Computed values

According to r²SCAN+rVV10, CaBrCl (Pnma) has an E$_{f}$ of -2.5 eV/atom.
According to r²SCAN+rVV10, K$_{2}$GaAlTe$_{4}$ (P4$_{2}$/mcm) has an E$_{f}$ of -0.9 eV/atom.